DFT results

## O-modified Cu(111) (13.7 O nm⁻² added to the bare surface), recoil ejection of Cu from the surface, kick along the outward normal to the Cu atom, which has 4 Cu-Cu and 2 Cu-O bonds to the surface and lies 0.93 Å below the highest atom, 0.66 nm² cell at 0 K, one trajectory after a recoil of 7.974 eV
r2SCAN molecular dynamics results
magnetization integrated over the atomic spheres of the Cu at 97.8 fs: 0.13 Bohr magnetons
magnetization integrated over the atomic spheres of the Cu at 121.79 fs: 0.22 Bohr magnetons
magnetization integrated over the atomic spheres of the Cu at 148.79 fs: 0.25 Bohr magnetons
magnetization integrated over the atomic spheres of the Cu at 175.79 fs: 0.39 Bohr magnetons